Simulation summary

MoWSiGe3 (No. 38), SL with (m, n) = (1, 1) / SCAN (remark: doubtful: it includes the strain energy of another functional's geometry) / formation energy: -0.13 eV/atom
Cs2MnCdBr6 (P-6m2), 2 + 2 superlattice / r2SCAN (remark: not the ground state) / formation energy: -1.67 eV/atom